First-principles data

AgAuCuIn2 [P3m1] by r²SCAN (remark: doubtful) → density of states within about 0.4 eV of the Fermi level 0.240 states/eV per atom
Al3CuGe2Mg3 [P31m] by HSE → density of states within about 0.4 eV of the Fermi level 0.224 states/eV per atom
Mo2Nb2W3 [R-3m] by HISS → density of states within about 0.4 eV of the Fermi level 0.349 states/eV per atom
Mg7Au [Fm-3m], Li substituting for Mg (next to 12 Mg), 1 in 56 by BEEF-vdW (remark: doubtful) → density of states within about 0.4 eV of the Fermi level 0.480 states/eV per atom
Ag2CuSbTe4 [I-42m], copper-site zinc (ZnCu), 1 of 5 replaced by r²SCAN → density of states within about 0.4 eV of the Fermi level 0.399 states/eV per atom
quadruple perovskite SrFe4Cu3O12 [Im-3], neutral O vacancy, 40-atom cell by r²SCAN (remark: doubtful) → density of states within about 0.4 eV of the Fermi level 0.193 states/eV per atom, spin polarisation near the Fermi level 8.46 %, net spin moment of the cell 28 μB, largest spin moment on one atom 3.665 μB
Pd2PtNiS8 [C2/m] by rev-vdW-DF2 → density of states within about 0.4 eV of the Fermi level 0.216 states/eV per atom, energy of mixing from Pt3NiS8 and Pd3NiS8 in the R-3m structure -0.239 meV/atom
AlB2 [P6/mmm], aluminum-site gold (AuAl), 4.17% Au doping by GGA-PBEsol → density of states within about 0.4 eV of the Fermi level 0.135 states/eV per atom
Hf6In2N [Fm-3m], neutral missing indium atom (VIn), 36-site supercell by r²SCAN → density of states within about 0.4 eV of the Fermi level 0.821 states/eV per atom
Se7Ta2TeW2 [Pm], neutral missing tungsten atom (VW) (next to 4 Se and 2 Te), 24-site supercell by optB88-vdW → density of states within about 0.4 eV of the Fermi level 0.397 states/eV per atom
L12 FeNi3 [Pm-3m] by GGA-PBEsol → density of states within about 0.4 eV of the Fermi level 0.863 states/eV per atom, spin polarisation near the Fermi level -59.82 %, largest spin moment on one atom 2.871 μB [experimental value: ordered moment = 2.97 μB (Cu3Au type (L1_2), for Fe, 298 K, neutron diffraction and magnetization)]
Al5Co2NiPt2 [Amm2] by HSE12 → density of states within about 0.4 eV of the Fermi level 0.193 states/eV per atom, spin polarisation near the Fermi level 6.24 %, largest spin moment on one atom 1.533 μB
D03 Mn3Si, silicon-site lithium (LiSi), 1 of 8 replaced by GGA-PBEsol (remark: doubtful) → density of states within about 0.4 eV of the Fermi level 0.957 states/eV per atom, spin polarisation near the Fermi level 68.16 %, net spin moment of the cell 5.378 μB, largest spin moment on one atom 2.348 μB
Ca2Zn3 [Immm], Al substituting for Zn (site 1 of 2), 4.76% Al by optB88-vdW → density of states within about 0.4 eV of the Fermi level 0.560 states/eV per atom
Zr4AlAs [P4/mcc], neutral As vacancy, 24-atom cell by HSE → density of states within about 0.4 eV of the Fermi level 0.601 states/eV per atom
AlPt3Sc2 [R-3m] by WC → density of states within about 0.4 eV of the Fermi level 0.589 states/eV per atom
V [Pm-3n], neutral vacancy (Va_V) (12-fold site), 32-site supercell by GGA-PBEsol → density of states within about 0.4 eV of the Fermi level 1.422 states/eV per atom
B2 FeSi by HSE → density of states within about 0.4 eV of the Fermi level 0.069 states/eV per atom
1T-VS2 [P-3m1] by PBEsol+SOC → density of states within about 0.4 eV of the Fermi level 0.644 states/eV per atom, largest spin moment on one atom 0.500 μB, largest orbital moment on one atom, in size 0.005 μB
IrMgRhTi [F-43m] by r2SCAN+SOC → density of states within about 0.4 eV of the Fermi level 0.210 states/eV per atom
Al2N8Sn3Zn3 [Pm] by r²SCAN → density of states within about 0.4 eV of the Fermi level 0.101 states/eV per atom
BaGePtSr [R3m], germanium-site aluminum (AlGe), 1 of 7 replaced by r²SCAN → density of states within about 0.4 eV of the Fermi level 0.718 states/eV per atom
AgPd2Se4 [Fd-3m], neutral silver-on-selenium antisite (AgSe), 56-site supercell by optB88-vdW → density of states within about 0.4 eV of the Fermi level 0.495 states/eV per atom
CuNbSb3Ta [I2_12_12_1] by optB86b-vdW → density of states within about 0.4 eV of the Fermi level 0.563 states/eV per atom